Compound, Case, Method, Remark, Result
gaseous NFCl, name: chlorofluoronitrogen, B2GP-PLYP-D3(BJ)//ωB97X-D3(BJ), not checked against measurements, vertical ionization energy 10.96 eV; adiabatic ionization energy 10.72 eV; vertical electron affinity 1.10 eV
"amorphous Si3N4 with 4.3 NH2 and 4.3 NH per nm², carrying the product of N-H* + Mo(NMe2)4 → N-Mo(NMe2)3* + HNMe2", "reaction Mo(NMe2)3* + H2 → MoH(NMe2)2* + HNMe2, cell footprint 1.16 nm²", r2SCAN+rVV10, not checked against measurements; a structure isn't fully relaxed; its edge-sharing tetrahedra may be unusually reactive; one patch of a glass that a learned potential made; the reference surface relaxed to a lower form; the slab has a lower form, reaction energy (from the separated reactants to the adsorbed products) 0.32 eV; reaction energy (from the separated reactants to the separated products) 0.91 eV; desorption energy of the gaseous product 0.59 eV
uncovered (110) face of tungsten, "O atom (bonded to 3 W of the surface; one of 3 alike) of reacted O3 (split into 3 × O (on W)), at a coverage of 0.88/nm²", r2SCAN+rVV10, other products may be lower, shortest bond length O-W (to the surface) 2.03 Å; longest bond length O-W (to the surface) 2.07 Å; height above the adsorbate-free surface's top heavy atom 1.2 Å
gas-phase dissociation AlMe2(hfac) → AlMe(hfac) + CH3, hfac: hexafluoroacetylacetonato, B2GP-PLYP-D3(BJ)//ωB97X-D3(BJ), not checked against measurements, bond dissociation energy at 0 K 2.60 eV
amorphous HfO₂ surface with OH at an areal density of 6.7 nm⁻², "F atom (bonded to Si, and to Hf of the surface) of intact adsorbed SiF4, at a coverage of 0.84/nm²", r2SCAN ΔSCF on r2SCAN+rVV10 geometries, "not checked against measurements; one small patch, and a learned potential made the glass", core-level F 1s binding-energy shift (relative to F bonded to Si in gaseous SiF4) -4.36 eV; initial-state part of the F 1s shift (relative to F bonded to Si in gaseous SiF4) -2.11 eV; final-state (screening) part of the F 1s shift (relative to F bonded to Si in gaseous SiF4) -2.25 eV
structural model 2 of SiO₂ on (001)-oriented Si, model's only Si atom bonded to three O and one H in the amorphous SiO2 in a stack, PBEsol on HSE06 geometries, atoms' shifts narrowly missed their lab check; one small model of the interface; the frozen core made Si's shifts 12% too large in test molecules; includes this model's interface dipole, initial-state Si 2p binding-energy shift (relative to the mean line inside the Si) 0.82 eV
ζ-niobium pentoxide, Ru substitutional on Nb, DD-RSH-CAM, less sure for a partly filled d or f shell; a charge may not be stable, transition level above valence band (+3/+2) 0.10 eV; transition level below conduction band (+3/+2) 4.87 eV; transition level above valence band (+2/+1) 1.56 eV; transition level below conduction band (+2/+1) 3.41 eV; transition level above valence band (+1/0) 1.69 eV; transition level below conduction band (+1/0) 3.28 eV
clean (111) facet of Cu, "reaction RuO4 → RuO3* + O* at a full inhibitor layer of (dimethylamino)dimethyl(octyl)silane (bound by SiMe2(nOct)(NMe2) → SiC12H28N* + ½ H2; 1.3 per nm²), less one molecule per cell,, cell footprint 1.48 nm²", r2SCAN+rVV10, -, reacting Ru-O distance at the transition state 2.64 Å; reacting Ru-Cu distance at the transition state 2.58 Å; reacting O-Cu distance at the transition state 1.88 Å